* LiInO₂ (lithium indium oxide) [P4/nmm], (001) biaxial strain, ε_∥ = +1.5%, ε_⊥ = 0: r²SCAN+D3(BJ) calculated direct band gap 1.669 eV